First-principles data

bilayer of α-In₂Se₃-type In₂S₃, upper layer fourfold side up and lower layer fourfold side down, sliding from AbBcA BaCcB to AbBcA CbAaC stacking, biaxially strained by -2%, stacking written from the bottom layer up, anion sites capitalized by optB86b-vdW (remark: not checked against measurements) -> 2D elastic constant C11 of one layer 86.3 N/m, 2D elastic constant C12 of one layer 37.5 N/m